{"compound": "V3Cr2", "space_group": "I4/mmm", "system": "(001) surface plane, 7.3 Å thick layer", "method": "BEEF-vdW", "electronic density of states near the Fermi level (within about 0.2 eV) [states/eV per atom]": 1.223}
{"compound": "Ga6NP2As3", "space_group": "C2", "system": "neutral As_i, 36-atom supercell, elemental reference states", "method": "r²SCAN", "remark": "doubtful: it includes the strain energy of another functional's geometry", "ΔEf [eV]": 3.39}